amorphous In-Ga-Zn oxide (In:Ga:Zn = 10:1:1), O atom (of a hydroxyl; neighbours Ga at 2.00 Å (which has 6 O), In at 2.17 Å (4 O); H at 0.970 Å; 0.97 Å from the defect) at interstitial H (charge -1; as a hydroxyl; nearest metals In at 2.6 Å, Ga at 2.6 Å, Ga at 2.8 Å, In at 2.8 Å and In at 3.1 Å) | HSE06 on r²SCAN geometries (remark: such values missed their lab check; a learned potential made the glass; it may ionize in a larger cell; metals trap two of the electrons, and in HSE06 such forms are almost never as stable as charge +1; includes a lasting rearrangement of the glass; the sign means little, as η is near 1) | ¹⁷O quadrupole coupling constant (C_Q) -7.07 MHz | quadrupolar asymmetry parameter ηQ 0.90
OH- and NH-terminated β-Si3N4(0001) (6.0 OH/nm², 6.0 NH/nm²), reaction O-H* + Hf(NMe2)4 → O-Hf(NMe2)3* + HNMe2 (Hf(NMe2)4 = tetrakis(dimethylamido)hafnium) at a full inhibitor layer of (dimethylamino)trimethylsilane (bound by SiMe3(NMe2) + H* → SiC3H9* + C2H7N; 2.0 per nm²), less one molecule per cell,, 1.50 nm² supercell | r²SCAN+rVV10 (remark: not checked against measurements; the slab has a lower form) | reaction energy before product desorption, relative to the separated reactants -2.46 eV | ΔE_rxn (separated reactants → separated products) -1.92 eV
diamond cubic Si (Fd-3m), Ag on Si's site next to interstitial H, charge -1, spin 1/2, about Cs symmetry | hybrid DFT (HSE06) (remark: not fully relaxed) | total net spin on silver atoms 0.15 electrons | total net spin on hydrogen atoms 0.02 electrons | total net spin on silicon atoms 0.82 electrons
adlayer of atomic N on N-terminated ε-TaN(10-11), surface cell area 1.12 nm² | rev-vdW-DF2 | Φ at 0.9 adsorbates per nm² 4.48 eV | average Bader charge per adsorbate at a coverage of 0.9 nm⁻² -1.40 e | Φ at 3.6 adsorbates per nm² 5.07 eV | average Bader charge per adsorbate at a coverage of 3.6 nm⁻² -1.39 e | Φ at 4.5 adsorbates per nm² 5.13 eV | average Bader charge per adsorbate at a coverage of 4.5 nm⁻² -1.39 e
single Mo adatom on Pt(111) covered by one pseudomorphic Ag layer | DFT-PBEsol (remark: the added element's arrangement is assumed) | nearest Ag neighbor distance at the minimum-energy binding site 2.74 Å | adatom height at the lowest-energy site, relative to the outermost atom of the clean surface 2.17 Å | Bader charge q in the most favorable site 0.46 e | absolute value of the Hirshfeld-projected spin moment on the adatom, most stable site 4.25 μ_B | hcp versus fcc hollow energy difference, hcp minus fcc 0.022 eV
the reaction Rh(C2H4)(Cp)* → Rh(Cp)* + C2H4* on Si-terminated MnP-type RhSi(011) (axes b < a < c) | optB88-vdW//rev-vdW-DF2 (remark: this method puts whole depositions too far uphill) | reaction energy with each species adsorbed separately -0.72 eV
Au2YSi2 (I4/mmm), single-crystalline, (100) top surface, I ∥ [010], specularity parameter p = 0 at all surfaces | r²SCAN + a Boltzmann size-effect model (remark: not checked against measurements; its bulk resistivity comes from a calculation that missed its lab check) | electrical resistivity as a 5 nm thin film at 295 K 38.1 uOhm cm | electrical resistivity as a 10 nm thin film at 295 K 28.4 uOhm cm | electrical resistivity as a 20 nm thin film at 295 K 23.3 uOhm cm
HfO2 in the orthorhombic Pbcn structure with 6.25% Sc on the cation sublattice and 1.56% charge-compensating vacancies on the O sublattice, stress-free, Hf30Sc2O63 SQS supercell, one configuration | HSE06 on r²SCAN+rVV10 geometries (remark: not checked against measurements) | highest occupied level relative to that of the polar Pca2_1 phase, aligned at the anions -0.39 eV | conduction band edge relative to that of the polar Pca21 phase, with levels aligned at the anions -0.11 eV
Cu(111) (clean surface), MoCl5 adsorbed on a full inhibitor layer of 3-hexyne (bound by hexyne → C6H9* + ½ H2; 2.7 per nm²), 1.48 nm² supercell | optB88-vdW//r²SCAN+rVV10 (remark: not checked against measurements) | adsorption energy for molecular (undissociated) adsorption, negative if favorable -1.82 eV
amorphous InGaZnO4 of low density (4.75 g/cm³), O atom (of a hydroxyl; neighbours In at 2.12 Å (which has 5 O), In at 2.40 Å (5 O); H at 0.979 Å; 0.98 Å from the defect) at interstitial H (charge +1; as a hydroxyl; nearest metals In at 2.6 Å, In at 2.6 Å, In at 3.0 Å, Ga at 3.0 Å and Zn at 3.3 Å) | r²SCAN with half a core hole (remark: such values missed their lab check; a learned potential made the glass) | oxygen K-edge absorption threshold shift ΔE relative to the same atom in the absence of the defect 1.71 eV | O K-edge NEXAFS centroid shift referenced to the same atom without the defect 1.11 eV
α-quartz SiO2 (P3221), C in an interstitial position, charge state -2 | DFT (r2SCAN) (remark: such values missed their lab check) | initial-state O 1s ΔBE referenced to the defect-free host (1 atom, distance to defect center 3.1 Å, algebraic minimum over 2 nonequivalent sites at that distance) -2.02 eV | O 1s BE shift vs. defect-free bulk in the initial-state approximation (single atom 3.1 Å from the defect centre, higher-valued of 2 environments at this distance) -1.63 eV | initial-state chemical shift of the oxygen 1s binding energy for one atom 3.3 Å from the centre of the defect, referenced to the perfect lattice -2.03 eV | initial-state O 1s ΔBE referenced to the defect-free host (1 atom, distance to defect center 3.5 Å, algebraic minimum over 2 nonequivalent sites at that distance) -1.85 eV | O 1s BE shift vs. defect-free bulk in the initial-state approximation (single atom 3.5 Å from the defect centre, higher-valued of 2 environments at this distance) -1.72 eV | initial-state chemical shift of the oxygen 1s binding energy for one atom 4.0 Å from the centre of the defect, referenced to the perfect lattice -2.96 eV
bare W(110) slab, surface W atom (bonded to 10 W, and to Hf of the adsorbate; 0.1 Å below the adsorbate-free surface's top heavy atom) beside intact adsorbed HfF4, surface coverage 0.88 nm⁻² | r²SCAN on r²SCAN+rVV10 geometries | atoms-in-molecules (AIM) charge on W in the ground state -0.33 e | Bader charge of W with the core hole (hole charge included) -0.95 e
gaseous trimethylbismuth (BiMe3), C atom (bonded to 3 H and Bi; one of 3 alike), isolated molecule | PBEsol ΔSCF on r²SCAN+rVV10 geometries (remark: its lab check passed, but lacked some of these elements) | EB(C 1s) (E_vac = 0, calibrated to one experimental line) 289.60 eV | carbon 1s core-electron binding energy shift (ΔCEBE) from C bonded to 4 H in gaseous CH4 -1.24 eV
the gas-phase dissociative electron attachment e⁻ + RhF6 → RhF5⁻ + F | B2GP-PLYP-D3(BJ)//ωB97X-D3(BJ) (remark: not checked against measurements) | 0 K thermochemical limit for the reaction -3.54 eV
a-In-Ga-O (cation ratio In:Ga = 3:1), In atom (bonded to 5 O; 3.95 Å from the defect) at interstitial H (charge -1; as H on metal; nearest metals In at 1.8 Å, In at 2.1 Å, In at 3.1 Å, In at 3.5 Å and In at 3.7 Å) | HSE06 on r²SCAN geometries (remark: such values missed their lab check, which had only other elements; a learned potential made the glass; usually not the lowest form at this charge) | indium-115 quadrupolar coupling C_Q 251 MHz
atomic N adsorbed on Mo/Si-terminated tetragonal MoSi2(110) | rev-vdW-DF2 | closest N(ads)–Si(surf) contact 1.74 Å | closest N(ads)–Mo(surf) contact 2.40 Å